DFT results

DFT-r2SCAN run on InSc3Na4Si8O24 (space group P2, no. 3) finished: net magnetization = 0.00 μ_B/atom
DFT-PBEsol run on TlNiSm (space group P-62m, no. 189) (remark: 4f moments left out) finished: net magnetization = 0.00 μ_B/atom
DFT-r2SCAN run on AlSc2 (space group P63/mmc, no. 194) finished: net magnetization = 0.26 μ_B/atom
HSE06+D3 run on chalcopyrite GaAgTe2 finished: net magnetization = 0.00 μ_B/atom
r²SCAN+U+rVV10 run on Cu2Sr4O7 (space group P21/c, no. 14) finished: net magnetization = 0.00 μ_B/atom
r²SCAN+rVV10 run on Tl3PO4 (space group P63, no. 173) finished: net magnetization = 0.00 μ_B/atom
DFT-HSE06 run on CuBaSeF (space group P4/nmm, no. 129) finished: net magnetization = 0.00 μ_B/atom
DFT-r2SCAN run on In8Ag4K (space group I4/mmm, no. 139) finished: net magnetization = 0.00 μ_B/atom
r²SCAN+rVV10 run on Y6CN2 (space group C2/m, no. 12) finished: net magnetization = 0.00 μ_B/atom
DFT-r2SCAN run on Ga2Rh2Ba (space group Fddd, no. 70) finished: net magnetization = 0.00 μ_B/atom
DFT-r2SCAN run on TaHf4C4 (space group I4/m, no. 87) (remark: the magnetic order is undecided) finished: net magnetization = 0.04 μ_B/atom
r²SCAN+U run on Ca6YMnB6O18 (space group P-1, no. 2) (remark: the magnetic order is undecided) finished: net magnetization = 0.12 μ_B/atom